Simulation summary

## gaseous Nb(iPr)F4, name: tetrafluoro(isopropyl)niobium
ωB97M-V//ωB97X-D3(BJ) results
niobium 4d content of the orbital containing the added electron in the relaxed negative ion: 76 %
fluorine 2p content of the orbital containing the added electron in the relaxed negative ion: 15 %
excess-electron MO fraction outside the free atoms' occupied AO shells (optimized anion): 7 %
root-mean-square radius of the excess electron's orbital at the optimized anion geometry: 1.3 Å

## amorphous HfO2 with 6.7 F per nm², surface O atom (bonded to O and 3 Hf; 4.7 Å below the adsorbate-free surface's top heavy atom; one of 2 alike) beside reacted ClF3 (split into ClF2 (on Hf) and F (on Hf)), coverage 0.84 per nm²
r2SCAN on r2SCAN+rVV10 geometries results
remark: one small patch, and a learned potential made the glass; the surface is metastable, as it has a lower form; other products may be lower; less sure, as electrons probably drifted into a level that the hole pulls down
Bader charge on core-ionised O, counting the hole's positive charge: -0.42 e

## reaction MoO2(acac)2(g) + 4 HCOOH(g) → Mo(s) + 11 HCHO(g) + 3 CO(g), acac: acetylacetonate
ωB97M(2) with measured sublimation enthalpies results
remark: the same calculation in ωB97M-V missed its lab check
heat of reaction at 298 K (ΔH): 12.92 eV

## O/Ru(0001) at a coverage of 7.9 atoms/nm², recoil ejection of Ru from the surface, kick along the outward normal to the Ru atom, which has 9 Ru-Ru and 2 Ru-O bonds to the surface and lies 1.16 Å below the highest atom, 0.76 nm² cell at 0 K
r2SCAN molecular dynamics results
remark: not checked against measurements
estimated kinetic energy remaining in the outward motion of Ru once free of the surface, given a recoil of 11.2 eV: 0.01 eV
estimated kinetic energy remaining in the outward motion of Ru once free of the surface, given a recoil of 11.82 eV: 0.55 eV
estimated kinetic energy remaining in the outward motion of Ru once free of the surface, given a recoil of 12.78 eV: 1.66 eV

## hydroxylated α-Al2O3(0001) surface with 15.3 bridging OH groups per nm², band of the bend of OH bonded to two Al and Hf (the lower in wavenumber of 2 such; one mode per cell) at the reacting site after the step O-H* + O-Hf(OH)3* → (O)2Hf(OH)2* + H2O (earlier: HfCl4 binds at O-H and loses Cl as HCl, then H2O replaces the grafted group's Cl with OH, releasing HCl (three times)), 1.4 nm² cell
PBEsol results
remark: not checked against measurements; the product may have lower forms
IR intensity per cell with the field normal to the surface: 60 km/mol

## a-In–Ga–Zn–O with cation ratio In:Ga:Zn = 1:4:1, O atom (bonded to 1 In and 3 Ga; to 1 In and 2 Ga without the defect; 3.44 Å from the defect) at an O vacancy (charge 0; the missing O was bonded to 2 Ga; nearest metals Ga at 1.7 Å, Ga at 1.7 Å, Zn at 2.7 Å, Ga at 2.9 Å and Zn at 3.1 Å)
r2SCAN results
remark: such values missed their lab check; a learned potential made the glass
electric quadrupole coupling constant C_Q of the O-17 nucleus: 2.27 MHz
EFG asymmetry parameter η: 0.81

## initially bare tetragonal SrTiO3(001), TiO2-ended, after replacing 9.9 O per nm² by S, 1.21 nm² cell
RPBE//r2SCAN+rVV10 results
remark: a rebuilt layer, which a real surface needn't reach
change in the vacuum level from the unmodified surface, with potentials aligned deep in the slab: 0.94 eV

## the aqueous cleavage of the Si-Si bond of Si(OH)F-Si on an edge of a ten-atom cage cut from silicon and capped with H, as on a (100) face (a cluster model of silicon) by acid hydrolysis with H3O⁺, 3 further explicit waters, etchant at 1 mol/L, associative path
ωB97M-V/C-PCM//B3LYP-D4 results
remark: this method missed its lab check; the change with temperature is unreliable; probably too high, as the hydronium must stay beside the bond
lg(k/s⁻¹) per bond from Eyring theory at 80 °C and c(etchant) = 1 mol/L: -10.1
lg(k/s⁻¹) per bond from Eyring theory at 160 °C and c(etchant) = 1 mol/L: -7.9

## the gas-phase dissociative ionization e⁻ + PMe2(NEtMe) → PMe2⁺ + NEtMe + 2 e⁻
PBE0-D3(BJ)//ωB97X-D3(BJ) results
remark: not checked against measurements
thermodynamic threshold energy at 0 K: 10.75 eV

## one Ti adatom at the A step of Au(111), the step with a square microfacet
r2SCAN+rVV10 results
remark: this method missed its lab check on barriers; the adatom is metastable, as it's lower once it enters or rearranges the surface; it may sink or react before it hops
activation energy for adatom hopping on the upper terrace: 0.084 eV
hopping activation energy along the base of the step: 0.532 eV
step-descent barrier by hopping, from the upper step edge: 0.597 eV
Ehrlich–Schwoebel barrier for hopping (step-descent saddle energy minus terrace saddle energy): 0.513 eV

## transition state of the gas-phase protolysis MnCp2 + CH3OH → Mn(CH3O)Cp + CpH, sextet path
ωB97X-D3(BJ) results
imaginary-mode wavenumber (magnitude): 959 cm^-1
Hirshfeld group charge Q of the atoms originating from the first reactant: 0.11 e
total spin population on the atoms of the first reactant: 4.89

## clean In0.5Ga0.5As(110) surface, surface As atom (bonded to 2 Ga and In, and to Si of the adsorbate; 0.5 Å below the adsorbate-free surface's top heavy atom) beside reacted SiH2Cl2 (split into ClH2Si (on As) and Cl (on Ga)), coverage 0.69 per nm²
r2SCAN+rVV10 results
remark: the alloy is an ordered stand-in; other products may be lower
shortest As–Ga bond length: 2.48 Å
maximum bond distance r_max(As–Ga): 2.58 Å
r(As-In): 2.65 Å
surface–adsorbate As–Si bond length: 2.32 Å

## Si0.5Ge0.5(100)-(2×1), with one Cl on each dimer atom, etch step Cl2(g) → Cl (held as an anion, near the surface but with no covalent bond to it) + Cl (on the site's neighbour Ge and the site's own Si), with the surface's Ge-Si (the named bond) parted (the first reaction of Cl2 near the Si-Ge dimer bond of (*Ge)2(*GeCl)SiCl), near the site: one Ge that starts bonded to Cl at 2.16, Si at 2.40, Si at 2.41 and Si at 2.46 Å, 1.22 nm² cell
transition-state theory on HSE06-D3(BJ)//r2SCAN+rVV10 results
remark: r2SCAN+rVV10 missed its lab check on barriers; another bond may react more easily; one random arrangement of the alloy
log base 10 of the number of barrier crossings per second per open site from the gas at 25 °C and 1 Torr: -6.8
log base 10 of the number of barrier crossings per second per open site from the gas at 250 °C and 1 Torr: -2.9
log base 10 of the number of barrier crossings per second per open site from the gas at 600 °C and 1 Torr: -0.6
log10 k (k in s⁻¹, reaction from the adsorbed state, 25 °C): -0.3
log10 k (k in s⁻¹, reaction from the adsorbed state, 250 °C): 4.8

## β-phase Si3N4(0001) at coverages of 6.0 NH2 nm⁻² and 6.0 NH nm⁻², reaction N-H* + AlH3(NMe3) → N-AlH2(NMe3)* + H2 (first ligand exchange), 1.50 nm² cell
HSE06-D3(BJ)//r2SCAN+rVV10 with a ωB97M-V cluster correction results
remark: r2SCAN+rVV10 missed its lab check on barriers
ΔE‡ relative to the adsorbed reactants: 1.23 eV
ΔETS (vs. separated reactants): 0.35 eV
reverse energy barrier from the product state before desorption: 1.55 eV

## amorphous GaZnO_x (Ga/Zn = 2/1), metal atom (of those within 4 Å) whose 1s level changes most at interstitial H (charge +1)
LAK on r2SCAN geometries results
remark: such values missed their lab check; a learned potential made the glass; some sites include a lasting rearrangement of the glass
highest gallium-71 quadrupolar coupling magnitude C_Q across 19 sites where the atom is gallium: 32.8 MHz
std. dev. (1σ) of abs(C_Q) for ⁷¹Ga over 19 sites where the atom is Ga: 6.4 MHz
mean absolute value of the quadrupole coupling C_Q of ⁷¹Ga at the 14 sites bonded to 4 O atoms: 18.3 MHz
mean absolute value of the quadrupole coupling C_Q of ⁷¹Ga at the 4 sites bonded to 5 O atoms: 18.2 MHz

## single Mg adatom on α-cristobalite SiO2(101) with 4.9 single silanols per nm², unreacted with the surface
PBEsol results
remark: the same calculation in r2SCAN+rVV10 missed its lab check
atomic binding energy to the surface, referenced to the atom in vacuum (positive if bound): 0.19 eV